Simulation summary

With DFT-r2SCAN, we obtain for vacant O site near the boundary between non-crystalline ZrO2 and non-crystalline Al2O3 (within non-crystalline ZrO2, 5.4 Å from interface no. 1) (remark: one site in one model; a metastable level in HSE06; the glass itself may hold the carrier; the same calculation in HSE06 missed its lab check) a trap energy ET − EV for the +1/0 transition, with respect to the a-ZrO2 valence band of 3.33 eV.
Calculations on an O vacancy with added H near the interface of amorphous ZrO2 on amorphous SiO2 (1.2 Å into the amorphous ZrO2 from interface 1) with HISS (remark: one site in one model; a metastable level in HSE06; the passivant doesn't stay bonded at the defect; includes a wider rearrangement of the stack; an unsure charge correction; its depth differs with its charge; the same calculation in HSE06 missed its lab check) yield a trap energy ET − EV for the +3/+2 transition, with respect to the a-ZrO2 valence band of 5.64 eV.